DFT results

| compound | space group | system | method | remark | result |
|---|---|---|---|---|---|
| (110) silicon with HfO2 over an interlayer of SiO2 | - | Hf atom (bonded to 5 O at 1.87 to 2.10 Å; 3.6 Å from the defect's centre; 4.0 Å into the amorphous HfO2 from the SiO2/HfO2 interface nearest the channel's lower face) at interstitial H (charge +1; 2.4 Å into the amorphous HfO2 from the SiO2/HfO2 interface nearest the channel's lower face) in a stack | r2SCAN ΔSCF on HSE06 geometries | atoms' shifts narrowly missed their lab check; one small model of the interface; a final state kept from drawing electrons into an empty level; the frozen core made Hf's shifts 21% too large in test molecules | ΔEB(Hf 4f) referenced to the average line position inside the a-HfO2 layer without the defect -0.31 eV |
| m-ZrO2 | - | point defect Pd_Zr, charge +2, spin 1, about C1 symmetry, nucleus: Pd with 6 O at 1.94 to 2.10 Å, part of the defect, 1.99 Å from the atom with the most spin | DD-PBE0 on HSE06 geometries | a lower, rearranged state exists | ∫(ρ↑ − ρ↓) dV over the atom's Voronoi cell 0.073 electrons |
| Ti(CH3)Cl3* + H* -> TiCl3* + CH4* on Si/Ti-terminated C54 TiSi2 (131) (lattice parameters a < b < c) | - | - | r2SCAN+rVV10//rev-vdW-DF2 | the same calculation in rev-vdW-DF2 missed its lab check | activation barrier with respect to the separately adsorbed reactants 0.78 eV |
| alpha-AlF3 (01-12) slab with one surplus AlF3 formula unit on the surface | - | ligand transfer F* + CCl4 → Cl* + CFCl3, which hands Cl to the added Al atom (originally bonded to 5 F), 1.92 nm² cell | rev-vdW-DF2//r2SCAN+rVV10 | r2SCAN+rVV10 missed its lab check on barriers; a higher saddle may lie on the way; the barrier may be largely the molecule's release from another site; the products lie above the transition state | Ea from the adsorbed state 1.12 eV; transition state energy with respect to the separated reactants 0.58 eV |
| the aqueous cleavage of the Al-P bond of Al(OH)2(H2O)-PH2 (a cluster model of AlP) by HBr | - | 3 further explicit waters, etchant at 1 mol/L, its parts already together, a path on which the metal first binds the new group | PBE0-D3(BJ)/SMD//B3LYP-D4 | this method missed its lab check; the metal has fewer neighbors than in many solids, so may react far more easily than its film; the metal may hold too few waters; ωB97M-V's barriers on metals are below measured ones | maximum Gibbs energy rise from the reactants or any minimum to a later transition state at 25 °C 35.2 kJ mol⁻¹; lg(k/s⁻¹) per bond from Eyring theory at 25 °C and c(preassociated etchant) = 1 mol/L 6.6 |
| bare Cu(111) | - | one impact of a neutral 50 eV Ar atom, incident at 75° from the normal, on a line that passes 1.68 Å from Cu at the top and 0.98 Å from Cu at the top, slab at 0 K, at the moment of the greatest force on the projectile | RPBE on r2SCAN geometries | not checked against measurements; one trajectory, not a mean | potential energy V (zero for the slab at rest with the projectile far away) 5.14 eV |
| amorphous form of Ga2O3 | - | O atom (bonded to 3 Ga; 3.41 Å from the defect) at an O vacancy (charge +2; the missing O was bonded to 4 Ga; nearest metals Ga at 2.1 Å, Ga at 2.1 Å, Ga at 2.3 Å, Ga at 2.4 Å and Ga at 3.1 Å) | HSE06 on r2SCAN geometries | such values missed their lab check; a learned potential made the glass | ¹⁷O QCC (C_Q) 5.86 MHz |
| reaction Cu(hfac)(cod)* → Cu(hfac)* + cod* on Al-terminated θ-CuAl2(001) precovered with 1.6 hfac per nm² | - | 1.83 nm² cell, cod: 1,5-cyclooctadiene, hfac: hexafluoroacetylacetonate | harmonic transition-state theory on r2SCAN+rVV10//rev-vdW-DF2 | the same calculation in rev-vdW-DF2 missed its lab check on clean surfaces' barriers; the surface itself rearranges; the layer rearranges into a higher form than its reference, and a lower one may exist; an adsorbed state may be short-lived; it may split as it lands; the barrier may be far too high, as the path may not begin at the reactant's lowest pose; may be too fast, as any rise to the separated fragments isn't counted; further bonds break past the saddle | log10 of the forward rate coefficient in s⁻¹ at 200 °C -4.3; log10 of the forward rate coefficient in s⁻¹ at 300 °C -1.1; log10 of the forward rate coefficient in s⁻¹ at 400 °C 1.1 |
| gas-phase dissociative electron attachment e⁻ + BMe2(tBu) → BMe2 + tBu⁻ | - | - | B2GP-PLYP-D3(BJ)//ωB97X-D3(BJ) | not checked against measurements | 0 K thermochemical limit for the reaction 4.03 eV |
| bare Ru(0001) | - | band of the antisymmetric In-C stretch of CH3 bonded to In (one mode per cell) at the reacting site after the step InMe3 → InMe2* + Me*, 1.0 nm² cell | DFT-PBEsol | not checked against measurements; the product may have lower forms | absolute IR intensity A per cell (E-field perpendicular to the surface) 0.3 km/mol |
| hafnon (HfSiO4) | - | V_O-P_Si pair, charge 0, spin 1/2, about Cs symmetry, nucleus: O with 1 P at 1.61 Å and 2 Hf at 2.25 to 2.31 Å, 2.25 Å from the atom with the most spin | DFT-HSE06 | this charge is never the stable one | p-orbital spin population in the atom's PAW sphere -0.009 electrons |
| the gas-phase protolysis Al(C2H5)2(OH) + H2O → Al(C2H5)(OH)2 + C2H6 | - | - | PW6B95-D3(BJ)//ωB97X-D3(BJ) | - | enthalpy of reaction at 298 K -151.8 kJ mol⁻¹ |
| CoFe | Pm-3m | in tension along [111], other stresses relaxed | DFT-PBEsol | past the first instability in PBEsol | volumetric strain at a tensile strain of 20% 10.2 %; volumetric strain at a tensile strain of 22.5% 11.4 %; volumetric strain at a tensile strain of 25% 12.5 %; volumetric strain at a tensile strain of 27.5% 13.6 %; volumetric strain at a tensile strain of 30% 14.6 %; volumetric strain at a tensile strain of 32.5% 15.6 % |
| Ni2Al3 | P-3m1, trigonal | point defect Co_Ni, rich limits set by the pure elements or spontaneous vacancies, ignoring other compounds | PBEsol on r2SCAN geometries | not checked against measurements | defect formation energy of dissolved Co, Ni-rich chemical potentials, bulk Co reference 0.34 eV; defect formation energy of dissolved Co, Al-rich chemical potentials, bulk Co reference -1.21 eV |
| O_i defect in amorphous Ga-Zn oxide, cation ratio Ga:Zn = 1:2 | - | mean over sites, Fermi level at the conduction band minimum, against ½O2 | DFT-r2SCAN | a learned potential made the glass; not checked against measurements, and a related check on crystals missed | defect formation energy E^f[X^q] for q = 0 0.63 eV; defect formation energy E^f[X^q] for q = -2 -1.60 eV |
| Dy2O3 | Ia-3, cubic | point defect Co_i | r2SCAN with HSE06 band edges | a lower state may be missing; such peaks were too low in GaN | vertical emission energy for radiative electron capture by the +2 state 1.34 eV |